Simulation summary

Crystal & Space group & Theory & Modulus of rigidity [GPa] & Modulus of elasticity in tension [GPa] \\
\hline
Y$_{3}$AlSi$_{5}$ & I4$_{1}$md & DFT-PBEsol & 32 & 87 \\
ordered Hf$_{0.5}$Ti$_{0.5}$Nb & F-43m & DFT-r2SCAN & 27 & 75 \\
K$_{2}$SnSi$_{3}$O$_{9}$·H$_{2}$O & P2$_{1}$2$_{1}$2$_{1}$ & DFT-r2SCAN & 39 & 94 \\
Tc3N & P-6m2 & DFT-r2SCAN & 176 & 452 \\